Calculated properties

* reaction of [Cr(NH₃)₅(H₂O)]³⁺ with NH₃ in water to yield [Cr(NH₃)₆]³⁺ and H₂O: ωB97M-V/SMD//B3LYP-D4 with 12 explicit outer waters (remark: this method missed its lab check; the method's mean absolute error on like measurements is 1.8 log units) log K for binding at 25 °C 3.1, standard reaction free energy ΔG° at 25 °C -17.9 kJ/mol
* aqueous complex formation ([Pd(H₂O)₄]^2+ + C₂H₇NO = [Pd(C₂H₇NO)(H₂O)₂]^2+ + 2 H₂O), ligand, in any protonation state: ethanolamine: r2SCAN-D4/SMD//B3LYP-D4 with no outer waters (remark: the same calculation in ωB97M-V/SMD missed its lab check; the method's mean absolute error on like measurements is 8.8 log units) log K for binding at 25 °C 18.1